crystal	symmetry	case	functional	remark	result
Ir(111) (clean surface)	-	Cl atom (in Cl4W; bonded to W) of the adsorbed product of the step WCl5 → WCl4* + Cl*, at a coverage of 0.98/nm²	RPBE ΔSCF on r2SCAN+rVV10 geometries	not checked against measurements; the product may have lower forms	BE(Cl 2p3/2) + Φ(adsorbate-free surface) − BE(Cl 2p3/2, Cl bonded to H in HCl gas) -3.80 eV
hexagonal La2O3	P-3m1	Hf on La's site next to a vacancy of O, in its lowest form at each charge	DD-r2SCAN	not checked against measurements	algebraically smallest eigenvalue of P_ij, the elastic dipole tensor, in the +3 charge state with E_F at the valence-band edge (positive if the crystal expands) -9.6 eV; second-largest principal value of the elastic dipole tensor P_ij at q = +3 with the Fermi level at the valence band edge (positive sign for expansion) -9.3 eV; largest principal value of the elastic dipole tensor in charge state +3 with the Fermi level at the VBM (positive for lattice expansion) 0.7 eV
monoclinic ZrO2	P21/c	Co on Zr's site, charge +2, spin 5/2, about C1 symmetry, nucleus: O with 1 Co at 2.08 Å and 3 Zr at 2.11 to 2.23 Å, 2.08 Å from the atom with the most spin	r2SCAN on HSE06 geometries	a lower, rearranged state exists; the ground state is unsure; in a test radical the isotropic part was over 25% off the all-electron value	isotropic ¹⁷O HFCC -13.5 MHz; uniaxial hyperfine constant b of the oxygen-17 nucleus (A∥ = a + 2b) -3.61 MHz
reconstructed OH-terminated amorphous Al2O3 surface with 5.4 HF/nm² added	-	recoil ejection of H2O from the surface, 0 K, 1.11 nm² cell, one trajectory, 1.136 eV kick of H2O as one unit along the outward surface normal, not covalently bound, O 0.96 Å beneath the topmost atom	r2SCAN molecular dynamics	may be off, as the trajectory didn't conserve energy well; a learned potential made the glass	max. displacement in the slab as the H2O group gets clear 0.80 Å
1L-WSe2	-	one impact of a neutral 15 eV Ar atom, 0 K slab, normal-incidence trajectory whose line lies 0.51 Å from Se at the top and 1.48 Å from W 1.7 Å under the top, taken at the projectile's force maximum	RPBE on r2SCAN geometries	not checked against measurements; one trajectory, not a mean	E_pot relative to the resting slab plus the isolated projectile 10.01 eV
c-boron nitride	-	point defect B_N, charge 0, spin 1, about Cs symmetry, nucleus: B with 3 N at 1.53 to 1.57 Å and 1 B at 1.66 Å, 1.66 Å from the atom with the most spin	HSE06	the ground state is unsure	C_Q(¹¹B) -0.93 MHz; nuclear quadrupole coupling asymmetry η 0.45; Voronoi spin population of the atom 0.146 electrons; local s-channel spin population (PAW-sphere projection) 0.015 electrons; N_p↑ − N_p↓ in the atom's PAW sphere 0.096 electrons
reaction SiHCl3* → SiHCl2* + Cl* on Ni-terminated δ-Ni2Si(100) (axes b < a < c) precovered with 5.7 CO per nm²	-	surface cell area 1.05 nm²	harmonic transition-state theory on rev-vdW-DF2	this method missed its lab check on clean surfaces' barriers; the layer rearranges into a higher form than its reference, and a lower one may exist; the saddle has no imaginary mode on a rigid slab; the barrier may be too low, as DFT didn't follow the whole path	log10(k_rev/s⁻¹) at 300 °C, per site at unit coverages 2.1
aqueous ionization of [Sn(H3SiO4)(H2O)4]⁺ to [Sn(H3SiO4)(OH)(H2O)2] and H⁺ accompanied by H2O loss	-	ligand, in any protonation state: silicate	ωB97M-V/C-PCM//B3LYP-D4 with no outer waters and a literature proton hydration energy	the same calculation in ωB97M-V/SMD missed its lab check	acid dissociation constant (pKa) at 25 °C -2.1
the reaction AlH(CH3)2* → Al(CH3)2* + H* on Al/Co-terminated CoAl(110) precovered with 6.6 Cl per nm²	-	0.91 nm² cell	harmonic transition-state theory on r2SCAN+rVV10//rev-vdW-DF2	the same calculation in rev-vdW-DF2 missed its lab check on clean surfaces' barriers; the slab's lower magnetic state isn't used	log10 k_fwd (s⁻¹) at 200 °C 10.8; log10 k_fwd (s⁻¹) at 300 °C 11.2; log10 k_fwd (s⁻¹) at 400 °C 11.5; log10(k_rev/s⁻¹) at 300 °C, per site at unit coverages 8.0; log10(reaction probability per collision from the gas) at 300 °C, site blocking by the layer ignored 0.0
β-Ga2O3	C2/m	Fe on Ga's site next to S on O's site, charge 0, spin 5/2, on the O site with 3 Ga at a mean 1.91 Å and the Ga site with 6 O at a mean 2.00 Å, about C1 symmetry, nucleus: Ga with 4 O at 1.83 to 1.86 Å, 3.35 Å from the atom with the most spin	r2SCAN on HSE06 geometries	-	⁶⁹Ga quadrupolar coupling constant C_Q -14.3 MHz; Voronoi spin population of the atom 0.007 electrons
unmodified tantalum (110)	-	ordered monolayer of the phosphonic acid C11H25O3P (R-PO(OH)2 → RPO3H* + ½ H2, R = undecyl), areal density 4.35 nm⁻², 1-molecule supercell	BEEF-vdW on rev-vdW-DF2 geometries	not checked against measurements	average reaction energy per adsorbate (uncoated surface and gas as reference, negative = favourable) -3.48 eV; bare-substrate work function 5.01 eV
ScAl	Pm-3m	point defect Sb_Sc, rich limits from the elemental reference phases or the onset of spontaneous vacancy formation, neglecting secondary compound phases	PBEsol on r2SCAN geometries	not checked against measurements; may not be converged with the cell's size	defect formation energy of dissolved Sb, Sc-rich chemical potentials, bulk Sb reference 1.73 eV; defect formation energy of dissolved Sb, Al-rich chemical potentials, bulk Sb reference 0.79 eV
SiO2(101) (α-cristobalite, 4.9 single silanols/nm²)	-	reaction Ga-O-H* + GaMe3 → Ga-O-GaMe2* + CH4 (next cycle's ligand exchange; following O-H* + GaMe3 → O-GaMe2* + CH4 and then O-GaMe2* + H2O → O-GaMe(OH)* + CH4 and then O-GaMe(OH)* + H2O → O-Ga(OH)2* + CH4; the grafted Ga is bonded to one O and one OH of the surface), 1.63 nm² supercell	rev-vdW-DF2//r2SCAN+rVV10	not checked against measurements; the starting surface has a lower form	adsorption energy prior to reaction (negative values indicate binding) -0.81 eV; net energy change from isolated reactants to isolated products -1.25 eV; energy of the separated products relative to the separated reactants for the best site identified -1.37 eV; reaction energy from isolated reactants to adsorbed products (before desorption) -1.35 eV; ΔE for desorption of the volatile product 0.10 eV
bixbyite In2O3(111) with a bridging hydroxyl coverage of 3.4 OH/nm²	-	reaction OH* + phenol → OPh* + H2O (surface group's replacement), 1.78 nm² surface cell	ωB97M-V//r2SCAN+rVV10	not checked against measurements; no saddle was found; the barrier from the intact adsorbed state is unknown; the product isn't quite the equation's	max(E_j − E_i) over all states i and later states j of the reaction path, including the desorbed state 1.16 eV
clean m-HfO2(-111)	-	etch step *HfCl + HCl(g) → *HfCl-Cl + H (on 1 O), where Cl is shared with Hf (HCl splitting its H-Cl bond; once the site has reacted with 1 HCl), 1.31 nm² surface cell	HSE06-D3(BJ)//r2SCAN+rVV10	not checked against measurements	pre-reaction adsorption energy, negative for a bound state -0.77 eV
GeO2 on Ge(001)	-	interstitial H (charge +1; 3.8 Å into the amorphous GeO2 from the interface; nearest its centre are H at 0.0 Å, O at 1.0 Å and O at 1.8 Å) in a stack	PBEsol on HSE06 geometries	atoms' shifts narrowly missed their lab check; one small model of the interface	defect-induced initial-state O 1s core-level shift for one atom 1.0 Å from the defect center 2.47 eV; defect-induced initial-state O 1s core-level shift for one atom 1.8 Å from the defect center 0.81 eV; defect-induced initial-state Ge 2p core-level shift for one atom 2.4 Å from the defect center 1.18 eV; defect-induced initial-state O 1s core-level shift for one atom 2.4 Å from the defect center 0.65 eV; defect-induced initial-state Ge 2p core-level shift for one atom 2.5 Å from the defect center 0.55 eV; defect-induced initial-state Ge 2p core-level shift for one atom 2.6 Å from the defect center 1.23 eV
a perfect crystal of hcp Ru	-	pulled normal to (20-21) at 0 K with the lateral lattice held and no shear, in its smallest cell, which allows no slip, tension positive	RPBE	-	normal component of stress at 18% extension 43.2 GPa; normal component of stress at 19.5% extension 43.3 GPa; normal component of stress at 20.25% extension 43.2 GPa; normal component of stress at 21% extension 43.0 GPa; normal component of stress at 24% extension 41.6 GPa; normal component of stress at 27% extension 39.3 GPa
TaC	Fm-3m	added Sb atom, having taken the site of one C, which it pushed off	r2SCAN	-	net Bader charge of antimony -0.36 e; local magnetic moment on Sb 0 μ_B; Ω_rel 30.3 Å3; nearest Sb–C separation 2.10 Å; nearest Sb–Ta separation 2.54 Å
zinc-blende InP	F-43m	Re on In's site, net spin 1 μB at charge +1 and 0 μB at charge 0	HSE06	from an extrapolated curve; such barriers missed their lab check, and real ones can be far lower	ΔE_b for hole capture, q = 0 (classical, from potential energy curves along the configuration coordinate) 0.59 eV
oxygen vacancy near the interface of silicon (001) with HfSiO4	-	HfSiO4/Si(001) interface 1 (upper Si face), 4.0 Å into the a-HfSiO4, site coordinated by 2 Hf and 1 Si	HSE06	one site in one model; includes a wider rearrangement of the stack; a nearby site is lower; a lower state of another sort isn't counted; the defect moves or rebonds away from this site; not converged with the cell's size; a lower structure may be missing; this method missed its lab check	ε(+2/+1) − E_VBM, Si 0.60 eV; energy from the +2/+1 defect level up to the conduction band minimum of silicon 0.52 eV; (+2/+1) charge transition level above the a-HfSiO4 VBM 3.46 eV; E_C − E_t (+2/+1, a-HfSiO4) 2.44 eV
amorphous In-Ga mixed oxide with a molar In-to-Ga ratio of 2:1	-	In atom (with a share of the trapped electrons; neighbours O at 2.12, 2.21 and 2.28 Å; nearest metal In at 3.28 Å; 3.05 Å from the defect) at an O vacancy holding one H (charge -1; as H on metal; the missing O was bonded to 2 In and 1 Ga; nearest metals Ga at 1.9 Å, In at 2.2 Å, In at 2.3 Å, In at 3.0 Å and In at 3.6 Å)	r2SCAN	not checked against measurements; a learned potential made the glass; it may ionize in a larger cell; metals trap two of the electrons, and in HSE06 such forms are almost never as stable as charge +1; includes a lasting rearrangement of the glass; without the cell's charged background, about 0.2 eV higher per unit of positive charge; with the core hole its sign may differ	initial-state chemical shift of the In 1s binding energy from its mean in the defect-free film 0.12 eV; In 1s BE shift (initial state only, same atom, defective minus pristine) 0.08 eV
S-doped AlN (P63mc, 2.78% of N sites substituted, 1.3×10²¹ cm⁻³)	-	q = 0 dopants in a periodic supercell, undoped-host r2SCAN lattice parameters, site symmetry C_s, scalar-relativistic	r2SCAN	not checked against measurements; one dopant per cell can't show mixed charge states	ratio of free-carrier concentration in the host bands to dopant concentration 0.00
NH2NH adsorbed on Mo(321) precovered with 2.7 CH2CHCH2 per nm²	-	1.11 nm² cell	optB88-vdW//rev-vdW-DF2	the same calculation in rev-vdW-DF2 missed its lab check on clean surfaces	formation energy ΔE_f with respect to gaseous NH3 and H2 0.32 eV; change in E_ads with respect to the pristine surface (positive = less strongly bound) 0.68 eV
adsorbed SiH3CH3 on NiSi(111) (mixed Ni/Si termination, CH3 precoverage 5.2 nm⁻²)	-	surface cell area 1.16 nm²	optB88-vdW//rev-vdW-DF2	the same calculation in rev-vdW-DF2 missed its lab check on clean surfaces	adsorption energy E_ads (negative = bound) -0.36 eV; change in E_ads with respect to the pristine surface (positive = less strongly bound) 0.05 eV
amorphous In-Zn oxide (In:Zn = 1:2)	-	In atom (bonded to 6 O at 2.09 to 2.41 Å), defect-free, quenched sample 4	LAK on r2SCAN geometries	such values missed their lab check, which had only other elements; a learned potential made the glass	nuclear quadrupole interaction constant C_Q(¹¹⁵In) 329 MHz
cubic diamond (carbon)	-	Si_C–N_C, charge 0, spin 1/2, about Cs symmetry, nucleus: C with 4 C at 1.49 to 1.55 Å, 1.49 Å from the atom with the most spin	r2SCAN on HSE06 geometries	-	Voronoi spin population of the atom -0.009 electrons
Cl-passivated Ge(100)-(2×1), one Cl per dimer atom, with 18.8 O per nm² adsorbed	-	1.28 nm² surface cell	r2SCAN+rVV10	a rebuilt layer, which a real surface needn't reach; from a provisional projection	bond-averaged O–Ge ICOHP for added O with 2-fold Ge coordination and at least one bonded Ge more than 0.6 Å above it -7.51 eV; O–Ge bond order ⟨ICOBI⟩ for added O with 2-fold Ge coordination and at least one bonded Ge more than 0.6 Å above it 0.77
the first intermediate in the aqueous cleavage of the Si-N bond of Si(NH2)F2-NHSiH3 (a cluster model of silicon nitride) by HF with HCl	-	3 further explicit waters, etchant at 1 mol/L, its parts already together, associative path; at this point: adduct	ωB97M-V/SMD//B3LYP-D4	-	Wiberg bond order between the central Si and the leaving N 0.81; IAO-derived charge of the silicon center 1.96 e; IAO atomic charge on the departing N atom -1.20 e
amorphous In-Zn mixed oxide with a molar In-to-Zn ratio of 2:1	-	Zn atom (bonded to 5 O at 1.94 to 2.16 Å), quenched sample no. 3, free of defects	r2SCAN with semicore states	such values missed their lab check; a learned potential made the glass	C_Q(⁶⁷Zn) -18.2 MHz
wurtzite AlN	P63mc	Sc on Al's site next to interstitial H, in its lowest form at each charge	HSE06	not checked against measurements	change in defect formation energy at -1.5% volumetric strain under hydrostatic deformation, charge state -1, Fermi level at the VBM 214 meV; change in defect formation energy at +1.5% volumetric strain under hydrostatic deformation, charge state -1, Fermi level at the VBM -210 meV; formation energy at -2% (001) biaxial strain relative to the unstrained crystal, charge state -1, Fermi level at the valence band maximum 568 meV; formation energy at +2% (001) biaxial strain relative to the unstrained crystal, charge state -1, Fermi level at the valence band maximum -609 meV; formation energy at -1% strain under [100] uniaxial stress relative to the unstrained crystal, charge state -1, energetically most favourable orientation, Fermi level at the valence band maximum 90 meV; formation energy at +1% strain under [100] uniaxial stress relative to the unstrained crystal, charge state -1, energetically most favourable orientation, Fermi level at the valence band maximum -118 meV
tetragonal (P42/nmc) HfO2 with Sr on 3.12% of the cation sites and Nb on 6.25% of the cation sites	-	stress-free, one quasi-random Hf29Nb2SrO64 cell	r2SCAN+rVV10	this method missed its lab check; the tetragonal cell is distorted, and is tetragonal only on average	energy above the polar orthorhombic phase (Pca2_1) 45.2 meV per formula unit
amorphous Ga-Zn mixed oxide with a molar Ga-to-Zn ratio of 1:5	-	O atom (of a hydroxyl; neighbours Zn at 2.01 Å (which has 4 O), Zn at 2.06 Å (4 O), Zn at 2.10 Å (4 O); H at 0.968 Å; 0.97 Å from the defect) at interstitial H (charge +1; as a hydroxyl; nearest metals Zn at 2.6 Å, Zn at 2.6 Å, Zn at 2.7 Å, Zn at 3.1 Å and Ga at 3.4 Å), 1 eV broadening applied, energy calibrant: measured ZnO peak	r2SCAN with a full core hole	not checked against measurements; a learned potential made the glass; includes a lasting rearrangement of the glass	O K-edge absorption intensity at the top of peak 1 of 3 (as a cross section) 1.49 Mb; O K-edge XANES peak height (absolute cross section, 2nd of 3 peaks) 0.79 Mb; O K-edge NEXAFS cross section at the 3rd of 3 maxima 0.57 Mb